{"compound": "diamond cubic elemental silicon", "space_group": "Fd-3m", "system": "Na_{i}-Zn_{Si} complex, spin magnetic moments of 1 and 0 μB in charge states 0 and -1, respectively", "method": "DD-r²SCAN", "remark": "such values missed their lab check", "emission bandwidth at 0 K for electron capture by a center of charge 0 [eV]": 0.17, "PL band width W(0 K) for hole capture by the -1 state [eV]": 0.05}
{"compound": "hexagonal lanthanum(III) oxide", "space_group": "P-3m1", "system": "Sn_{La} defect, spin magnetic moments of 1 and 0 μB in charge states 0 and -1, respectively", "method": "HSE06", "remark": "one charge is never the lowest (negative U); the host also self-traps holes; such values missed their lab check", "PL band width W(0 K) for hole capture by the -1 state [eV]": 0.49}